Crystal	Method	Remark	Result
P63mc ZnO(11-20) on Pcca BiGaO3(001)	r2SCAN+rVV10	-	work of separation 1.52 J/m2; closest atomic contact across the interface 1.92 Å; interface dipole potential step ΔV -0.391 eV
rhombohedral LiRhO2 (10-14) on tetragonal InPS4 (100)	r2SCAN+rVV10	-	work of separation 0.754 J/m2; closest atomic contact across the interface 2.24 Å; interface dipole potential step ΔV -1.72 eV
tantalum (110)/tetragonal zirconia-type zirconia (101) interface	r2SCAN+rVV10	this method failed a lab check: a work of adhesion's change between two substrates	work of separation 2.40 J/m2; adhesion energy Wad (capped at twice the metal's surface energy) 2.40 J/m2; contact angle 99.2 deg
Fm-3m MgO(100) on Pm-3m RbCaF3(100)	r2SCAN+rVV10	-	work of separation 0.517 J/m2; closest atomic contact across the interface 2.14 Å; interface dipole potential step ΔV 1.25 eV